Computed values

W2S3Se (space group Cm), sheet, 1 layer by HSE06@PBE (remark: doubtful) → ionization energy 5.90 eV
Cd5S2SeTe2 (space group Cm), (010) surface, 8.7 Å film by DFT (r2SCAN) → ionization energy 5.86 eV